tetragonal SrPt2CuGa (I-4m2), (100) facet, film thickness 8.3 Å | HSE06 | density of states within about 0.2 eV of the Fermi energy 0.352 states/eV per atom
Sn4SbAs2 (I-42m), (101) surface, 5.2 Å film | PBEsol | density of states within about 0.2 eV of the Fermi energy 0.601 states/eV per atom
tetragonal YPd7Si2 (I4/mmm) | r2SCAN | density of states within about 0.2 eV of the Fermi energy 0.280 states/eV per atom
monoclinic Ag4Cu (C2/m) | LDA | density of states within about 0.2 eV of the Fermi energy 0.267 states/eV per atom
orthorhombic Au3In5Sb (Imm2), (010) facet, film thickness 7.0 Å | r2SCAN | density of states within about 0.2 eV of the Fermi energy 0.403 states/eV per atom
trigonal FeCo3Ni8 (P-31m), (10-10) facet, film thickness 11.0 Å | LDA | density of states within about 0.2 eV of the Fermi energy 1.259 states/eV per atom | spin polarization around the Fermi energy -76.03 % | largest single-site spin moment (m_max) 2.619 μB
PdNiSn4 (P4/mmm) | r2SCAN | density of states within about 0.2 eV of the Fermi energy 0.384 states/eV per atom
trigonal Hf2VC3 (P-3m1), (10-10) facet, film thickness 10.9 Å | v2-sregTM | density of states within about 0.2 eV of the Fermi energy 0.501 states/eV per atom
orthorhombic YCoGe2 (Cmcm), (100) facet, film thickness 6.1 Å | r2SCAN | density of states within about 0.2 eV of the Fermi energy 0.687 states/eV per atom
tetragonal VW8 (I4/mmm), (110) facet, film thickness 19.9 Å | BEEF-vdW (remark: doubtful) | density of states within about 0.2 eV of the Fermi energy 0.583 states/eV per atom
tetragonal Mg5Ag4Cu (P4/mmm) | PBEsol | density of states within about 0.2 eV of the Fermi energy 0.270 states/eV per atom
tetragonal Ti3MoC4 (I4/mmm), (100) facet, film thickness 6.4 Å | HSE06 | density of states within about 0.2 eV of the Fermi energy 0.162 states/eV per atom